scalar-relativistic PBE0 gives a single gas-phase pair of neutral Lu and Pb atoms (lowest electronic state found, classical scattering by the repulsive part of the potential, by centre-of-mass energy) (remark: not checked against measurements) a MTCS at 100 eV of 5.91 Å², a MTCS at 300 eV of 3.82 Å², a MTCS at 1000 eV of 2.24 Å² and a MTCS at 3000 eV of 1.31 Å².